DFT results

Formula & Symmetry & Case & Functional & Result \\
\hline
S₃SeTaW & #156 & Nb_Ta center, 1/4 substitution & PBE & N(E) within ~0.4 eV of EF 0.347 states/eV per atom \\
AsNi & - & film, in (10-10) orientation,, film thickness ~9 Å & WC & theoretical Eg 0.00 eV \\
STeZn₂ & #156 & - & PET-MAD-S 1.6 (machine-learned potential) & atomic volume 24.0 Å³/atom \\
1T-PtSe2 & P-3m1 & - & PBE & N(E) within ~0.2 eV of EF 0.251 states/eV per atom \\